- 1T''-niobium(IV) telluride (010) surface, 3.6 Å slab: DFT (PBE) average nearest-neighbor distance 2.690 Å, film thickness (nucleus to nucleus) 2.956 Å, shortest interatomic distance d_min 2.690 Å
- Pb3CdTe4 (11-20) surface (R-3m, rhombohedral), 6.7 Å slab: DFT (PBEsol) average nearest-neighbor distance 2.939 Å, film thickness (nucleus to nucleus) 4.543 Å, shortest interatomic distance d_min 2.711 Å